First-principles data

r2SCAN (relaxing) run on Cu Σ11(113) GB in a 2× supercell with a loose-site vacancy and S substituting for Cu at the tight site finished: segregation energy per defect = -0.398 eV, excess volume = 1.17 Å, specific resistance = 0.8874 fΩ m²
r²SCAN run on (20-21) grain boundary in ruthenium with carbon replacing the host atom at the compressed site finished: segregation energy per defect = -0.0354 eV, boundary energy = 0.991 J/m², excess volume = 0.440 Å, specific resistance = 0.7603 fΩ m²